First-principles data

FeCo3Pd2 [P-3m1], (10-10) surface, 4.5 Å film; DFT (PBEsol); density of states within about 0.2 eV of the Fermi energy: 1.093 states/eV per atom; spin polarization near EF: -67.98 %; largest atomic spin magnetic moment: 2.750 Bohr magnetons